Q: What does GW (G0W0 from PBE) give for sodium bismuth titanate in P4mm (+1.5% (001) biaxial strain)?
A: The calculated band gap is 3.82 eV.
Measurements on unstrained Na0.5Bi0.5TiO3 (alloy, R3c) find an optical gap of 3.03 eV (ceramic, direct-gap Tauc plot, UV-visible Tauc plot).

Q: What does DFT (PBEsol) give for Na2O11Sb4 in R-3c (-1% (10-10) biaxial strain)?
A: The volume is 11.9 Å³ per atom.

Task: estimate the DFT (r2SCAN) result for Ag6AuPd in P4/mmm (uniaxially strained by -3% along [001], zero transverse strain).
Answer: calculated band gap 0.00 eV

Q: What does MEAM (force field) give for Co4Fe2MnNi5 in Pmm2 (-0.8% (001) biaxial strain)?
A: The energy relative to the unstrained cell is 1.191 meV/atom and the mean in-plane stress, positive in tension is -2.144 GPa.

Task: estimate the PET-OMat-S (machine-learned potential) result for Cr2Si in P-3m1 (-2.4% biaxial strain in the (11-20) plane, other dimensions held).
Answer: energy relative to the unstrained cell 16.46 meV/atom and mean in-plane stress, positive in tension -10.15 GPa

Q: What does DFT (r2SCAN) give for titanium orthosilicate in Cmmm?
A: The electron effective mass is 0.91 electron masses.

Q: What does DFT (PBE) give for CaN2Zn2 in P-3m1?
A: The lowest optical phonon at the zone centre (negative if imaginary) is 145.7 cm⁻¹.

Task: estimate the PET-OMAD-S+D3(BJ) (machine-learned potential) result for alpha-Bi2O5Se in Aem2 (+1.6% (001) biaxial strain).
Answer: energy relative to the unstrained cell 2.215 meV/atom and mean in-plane stress, positive in tension 1.395 GPa

Q: What does DFT (PBEsol) give for Co2GeSi in Pmn21?
A: The formation energy is -0.44 eV per atom.

Task: estimate the DFT (r2SCAN) result for SSeTe2Zn4 in P2/m (remark: doubtful).
Answer: density of states at the Fermi level 0.220 states/eV per atom

Q: What does DFT-LDA give for SnPbSeTe in P4/mmm?
A: The volume is 29.0 Å³ per atom.

Task: estimate the DFT (PBE) result for Mn3O8V in C2/m (remark: doubtful).
Answer: density of states within about 0.4 eV of the Fermi level 0.247 states/eV per atom, spin polarisation near the Fermi level 21.17 % and largest spin moment on one atom 2.672 μB